HSE06-D3(BJ)//r²SCAN+rVV10 gives methanethiol adsorbed on methylated a-SiO₂ (SiOCH model) with 2.8 Si-CH₃ and 1.4 OH per nm² (1.45 nm² supercell) (remark: not checked against measurements; one patch of a glass that a learned potential made; the slab may have a lower form) an adsorption energy for molecular (undissociated) adsorption, negative if favorable of -0.63 eV. optB88-vdW//r²SCAN+rVV10 predicts that bis(ethylbenzene)molybdenum adsorbed on a full inhibitor layer of acetylacetone (enol) (bound by Hacac + OH* → C5H7O2* + H2O; 3.6 per nm²) on a-Al₂O₃ with a surface OH coverage of 7.2 per nm² (1.11 nm² supercell) (remark: not checked against measurements; crowded by its periodic images; one patch of a glass that a learned potential made; the slab has a lower form) has an adsorption energy for molecular (undissociated) adsorption, negative if favorable of -1.14 eV. rev-vdW-DF2//r²SCAN+rVV10 predicts that bis(ethylcyclopentadienyl)ruthenium adsorbed on a full inhibitor layer of benzaldehyde (bound by benzaldehyde → C7H5O* + ½ H2; 2.5 per nm²) on Ru (0001), bare (1.57 nm² supercell) (remark: not checked against measurements) has an adsorption energy for molecular (undissociated) adsorption, negative if favorable of -0.89 eV. r²SCAN+rVV10 gives Mo(CO)6 adsorbed on a full inhibitor layer of 2,2,6,6-tetramethyl-3,5-heptanedione (enol) (bound by Hthd → C11H19O2* + ½ H2; 1.3 per nm²) on bare W(110) (1.48 nm² cell) (remark: not checked against measurements; it binds more strongly between the inhibitors; its electronic state is in doubt) an adsorption energy for molecular (undissociated) adsorption, negative if favorable of -0.53 eV. ωB97M-V//r²SCAN+rVV10 predicts that (cyclopentadienyl)tris(dimethylamido)hafnium adsorbed on a full inhibitor layer of butyl(dimethylamino)dimethylsilane (bound by SiMe2(nBu)(NMe2) + H* → SiC6H15* + C2H7N; 2.5 per nm²), less one molecule per cell, on amorphous HfO2 with 6.7 OH per nm² (1.19 nm² cell) (remark: not checked against measurements; one patch of a glass that a learned potential made) has an adsorption energy for molecular (undissociated) adsorption, negative if favorable of -1.10 eV. r²SCAN+rVV10 gives MoO2Cl2 adsorbed on a full inhibitor layer of butanethiol (bound by BuSH → C4H9S* + ½ H2; 6.1 per nm²) on Cu (111), bare (1.48 nm² supercell) (remark: not checked against measurements) an adsorption energy for molecular (undissociated) adsorption, negative if favorable of -0.55 eV. optB88-vdW//r²SCAN+rVV10 predicts that tricarbonyl(trimethylenemethane)ruthenium adsorbed on a full inhibitor layer of (dimethylamino)trimethylsilane (bound by SiMe3(NMe2) + H* → SiC3H9* + C2H7N; 2.0 per nm²) on β-Si3N4(0001) with 6.0 OH and 6.0 NH per nm² (1.50 nm² cell) (remark: not checked against measurements; the slab has a lower form) has an adsorption energy for molecular (undissociated) adsorption, negative if favorable of -0.56 eV. optB88-vdW//r²SCAN+rVV10 predicts that tetrakis(dimethylamido)hafnium adsorbed on a full inhibitor layer of (dimethylamino)trimethylsilane (bound by SiMe3(NMe2) → SiC5H14N* + ½ H2; 2.0 per nm²) on Mo (110), bare (1.54 nm² supercell) (remark: not checked against measurements) has an adsorption energy for molecular (undissociated) adsorption, negative if favorable of -0.78 eV. RPBE//r²SCAN+rVV10 gives butanethiol adsorbed on TiN(111) with NH adsorbed at full coverage in the would-be N positions of the next layer (0.93 nm² supercell) (remark: not checked against measurements) an adsorption energy for molecular (undissociated) adsorption, negative if favorable of 0.34 eV. optB88-vdW//r²SCAN+rVV10 predicts that bis(cyclopentadienyl)ruthenium adsorbed on a-TiO₂ with a surface OH coverage of 4.1 per nm² (1.46 nm² supercell) (remark: not checked against measurements; one patch of a glass that a learned potential made) has an adsorption energy for molecular (undissociated) adsorption, negative if favorable of -1.19 eV. HSE06-D3(BJ)//r²SCAN+rVV10 gives Si2H6 adsorbed on Si(100)-(2×1):Cl with one Cl per dimer atom (1.18 nm² supercell) (remark: not checked against measurements; a lower, reacted state exists) an adsorption energy for molecular (undissociated) adsorption, negative if favorable of -0.30 eV. rev-vdW-DF2//r²SCAN+rVV10 predicts that tricarbonyl(trimethylenemethane)ruthenium adsorbed on a full inhibitor layer of acetic acid (bound by AcOH + OH* → C2H3O2* + H2O; 3.8 per nm²) on disordered RuO2 layer on Ru(0001), with 3.8 OH per nm² (a model of ruthenium's native oxide) (1.57 nm² cell) (remark: not checked against measurements; its electronic state is in doubt; one patch of a glass that a learned potential made) has an adsorption energy for molecular (undissociated) adsorption, negative if favorable of -0.74 eV.